{"formula": "yttrium orthoaluminate (YAlO3)", "sg": "R-3c, rhombohedral", "xc": "r2SCAN+rVV10", "D_calc [g/cm3]": 5.43, "signed distance to the hull of all other phases (positive above) [meV atom⁻¹]": 25, "energy of cohesion [eV/atom]": 7.01, "measured": "YAlO3 (orthorhombic, Pnma): density = 5.35 g/cm³ (single crystal, undoped)"}
{"formula": "Zr2TcOs", "sg": "Fm-3m", "xc": "r²SCAN", "volume per atom [Å³/atom]": 18}
{"formula": "(111) fcc lanthanum trihydride surface", "case": "a different cut", "xc": "r2SCAN+rVV10", "surface energy σ [J m⁻²]": 1.2}
{"formula": "(112) ZrVSb surface", "sg": "P4/nmm, tetragonal", "xc": "r2SCAN+rVV10", "vacuum work function [eV]": 4.0}
{"formula": "RbLuSe2", "sg": "R-3m, rhombohedral", "xc": "r2SCAN+rVV10", "D_calc [g/cm3]": 5.98, "signed distance to the hull of all other phases (positive above) [meV atom⁻¹]": -189, "energy of cohesion [eV/atom]": 4.66}
{"formula": "CuNbF6", "sg": "R-3, rhombohedral", "xc": "r²SCAN", "theoretical band gap Eg [eV]": 0.9}
{"formula": "LaCoSi", "sg": "P4/nmm", "case": "(001) surface, no spin", "xc": "GGA-PBE", "surface energy σ [J m⁻²]": 0.4}
{"formula": "Hf4NS", "sg": "P-6m2, hexagonal", "xc": "r²SCAN", "volume per atom [Å³/atom]": 17}
{"formula": "BiCdO2Br", "sg": "I4mm, tetragonal", "xc": "HSE06+D3", "theoretical direct gap Eg^dir [eV]": 2.93, "D_calc [g/cm3]": 7.89, "signed distance to the hull of all other phases (positive above) [meV atom⁻¹]": 49}
{"formula": "LuSeF", "sg": "Pmmn", "case": "(001) surface", "xc": "r2SCAN+rVV10", "valence band maximum below the vacuum level [eV]": 5.2}
{"formula": "AgBiSCl2", "sg": "Cmcm, orthorhombic", "xc": "r²SCAN", "electronic contribution to the dielectric constant from r2SCAN": 6.58}
{"formula": "ZnGa2I4", "sg": "P21, monoclinic", "xc": "r2SCAN+rVV10", "net magnetic moment μ [μB/atom]": 0.0}
{"formula": "Pb2CdF6", "sg": "P21/c, monoclinic", "xc": "r²SCAN", "volume per atom [Å³/atom]": 16}
{"formula": "(11-21) Dy3Ni2IrZn3 surface", "sg": "P-62m, hexagonal", "xc": "r²SCAN", "remark": "on the IrZn side of (11−21), nearest to Ir", "E_ads(dissociated CH4, adjacent fragments, r2SCAN) [eV]": 0.00}
{"formula": "tin dioxide (SnO2)", "sg": "Pnma, orthorhombic", "xc": "HSE", "theoretical direct gap Eg^dir [eV]": 3.26, "measured": "SnO2 (P42/mnm): band gap = 3.5 eV (n-type electrode)"}
{"formula": "InSe: monolayer InSe with 1 F and 2 O added, structure 3ff5ff", "xc": "PBEsol", "energy difference ΔE with respect to the starting configuration [eV]": -3.75}